DFT results

TiSbSe₂Te₂ (Pm) was studied in GGA-PBE, where its formation enthalpy equals -0.49 eV/atom.

Within GGA-PBE, BaPbHf₂O₆ (P4/mmm) is found to have a formation enthalpy of -2.99 eV/atom.

Cd₆S₃SeTe₂ (P3m1) was studied in PET-OMAD-S (machine-learned potential), where its formation enthalpy equals -0.50 eV/atom.

Within GGA-PBE, Mn₂₁In₂P₆ (Fm-3m) is found to have a formation enthalpy of -0.18 eV/atom.

Ir₄NiSi₁₀ (I4/m) was studied in GGA-PBEsol, where its formation enthalpy equals -0.55 eV/atom.

Within r²SCAN, a sheet of GaTeCl is found to have a formation enthalpy of -0.85 eV/atom.

Within GGA-PBE, SrCo₄C (Pnma) is found to have a formation enthalpy of 0.14 eV/atom.

Within GGA-PBE, Co₂RhNiP₂ (P-62m) is found to have a formation enthalpy of -0.46 eV/atom.

Ge₆O (P-31c) was studied in GGA-PBE (remark: doubtful: it includes the strain energy of another functional's geometry), where its formation enthalpy equals 0.13 eV/atom.

3R-TaSe₂ was studied in PBE+D3(BJ), where its formation enthalpy equals -0.81 eV/atom.

Within PET-OMat-S (machine-learned potential), Hf2MoWFe8 (P3m1) is found to have a formation enthalpy of -0.12 eV/atom.

Within PBEsol+D3(BJ), BeHg₂Mg₂Te₅ (R3m) is found to have a formation enthalpy of -0.28 eV/atom.